Formula & Space group & Method & Result \\
\hline
lanthanum gold oxide La4Au2O9 & Pbcn, #60 & DFT-r2SCAN & hole effective mass along the c axis 2.2 m_e; m_h* (∥ a) 2.4 m_e; m_h* (∥ b) 16 m_e \\
CsNa2TeCl & Cmcm, #63 & r2SCAN+rVV10 & m_h* (∥ a) 0.53 m_e; hole effective mass along the c axis 2.7 m_e \\